DFT results

With PBEsol, we obtain for a C atom occupying a N lattice site (site 1 of 2) in β-trisilicon tetranitride (1 of 24 replaced) a substitution energy of 3.79 eV.
Calculations on a neutral Ba interstitial in Ba2ZrTiO6 (Fm-3m) (30-atom cell, from the pure elements) with r²SCAN (remark: doubtful: it includes the strain energy of another functional's geometry) yield a ΔE_f of 11.61 eV.
With PBEsol+D3(BJ), we obtain for the (110) face of niningerite (magnesium sulphide) (t_film = 20.1 Å) (remark: doubtful: it includes the strain energy of another functional's geometry) a specific surface energy of 1.38 J/m2.
With PBE, we obtain for a neutral Li-on-Pb antisite defect (next to 13 Li and 1 Pb) in orthorhombic Li₇Pb₂ (Cmmm) (simulation box of 36 atoms) a density of states within about 0.4 eV of the Fermi energy of 0.240 states/eV per atom.
Calculations on a sheet of Zr3HfSe8 (Pmm2) (1 layer) with HSE06@PBE (remark: doubtful) yield a VBM depth below vacuum of 6.31 eV.
With PBE, we obtain for monoclinic IrCoSi₂ (P2₁) a lowest zone-center optical phonon frequency (negative if imaginary) of 104.3 1/cm.
Calculations on tetragonal CoPtNi(110) surface (I4mm) (t_film = 3.7 Å) with PBEsol yield a workfunction of 5.30 eV.
Calculations on monoclinic Sr₄Mg₂P₃Cl₃ (C2/m) with PBEsol yield a formation energy of -1.34 eV atom⁻¹.
Calculations on a neutral La monovacancy in tetragonal LaCo₂C₂ (I4/mmm) (simulation box of 25 atoms) with r²SCAN yield a density of states within about 0.4 eV of the Fermi energy of 0.337 states/eV per atom.
With PBEsol, we obtain for the (10-10) surface of wurtzite MgTe (P63mc) (11.9 Å film) a VBM depth below vacuum of 5.88 eV.
Calculations on orthorhombic Ag₂CuSn(100) surface (Pmn2₁) (t_film = 6.9 Å) with PBE yield a workfunction of 4.45 eV.
Calculations on orthorhombic PdNiSi₂(010) surface (Pmc2₁) (t_film = 5.8 Å) with PBEsol yield a workfunction of 4.34 eV.